{"formula": "InGaZnO4 in the amorphous state", "case": "Zn atom (bonded to 5 O at 1.97 to 2.29 Å), pristine structure from quench run 3", "xc": "r²SCAN with semicore states", "remark": "such values missed their lab check; a learned potential made the glass", "quadrupole coupling C_Q of ⁶⁷Zn [MHz]": -14.3}